First-principles data

crystal, system, theory, remark, reverse activation barrier from the separately adsorbed products [eV], saddle-point energy with respect to the gaseous reactant [eV], "transition-state destabilisation relative to the clean surface, both energies referenced to the gas (positive = less stable) [eV]"
Si3H8* → SiH3SiH2SiH2* + H* step on Si-terminated Mo3Si(110) at a PF3 precoverage of 3.7 nm⁻², slab cell with a surface area of 1.35 nm², RPBE//rev-vdW-DF2, "the layer rearranges into a higher form than its reference, and a lower one may exist", 0.39, 0.68, 1.46